First-principles data

| Formula | Symmetry | Case | Functional | Plasma frequency ωp of the free electrons [eV] |
|---|---|---|---|---|
| SbP | R3m | - | r2SCAN, from the optical spectrum | 1.96 |
| VNiSb | F-43m | - | r2SCAN, from the optical spectrum | 1.30 |
| Hf₂V₃Os | P6₃/mmc | - | r2SCAN, from the optical spectrum | 2.71 |
| MgPdAs | F-43m | wavelength: 633, thickness: 10 | PBEsol, from the optical spectrum | 5.86 |
| Y₃Sn₂Ge₃ | Cmcm | wavelength: 633, thickness: 10 | r2SCAN+rVV10, from the optical spectrum | 3.76 |
| K2Au | Fm-3m | - | r2SCAN, from the optical spectrum | 2.21 |
| AgSn₄As₄P | R-3m | - | r2SCAN, from the optical spectrum | 6.01 |
| Ba₂As | R-3m | - | r2SCAN+rVV10, from the optical spectrum | 1.90 |